Simulation summary

| Formula | Case | Functional | Remark | Average net cation charge from Bader analysis in cation layer 1 from the surface, mean of both surfaces [e] | Average net cation charge from Bader analysis in cation layer 2 from the surface, mean of both surfaces [e] | Average net cation charge from Bader analysis in cation layer 3 from the surface, mean of both surfaces [e] |
|---|---|---|---|---|---|---|
| M-phase (P21/c) HfO2 (111) film with 5 layers of metal ions and vacuum on both sides | after adsorption of 3 HCl per 49 Å² on each of the two surfaces | r2SCAN+rVV10 | not checked against measurements | 2.63 | 2.65 | 2.66 |